First-principles data

r²SCAN run on 2H-MoS₂, complex of a substitutional oxygen impurity at the sulfur site and a substitutional tantalum impurity at the molybdenum site (O_S–Ta_Mo), 2H phase, experimental lattice parameters, -1 charge state, Cs symmetry finished: O–Ta bond length at the defect = 2.055 Å, net integrated spin magnetization = 0 μB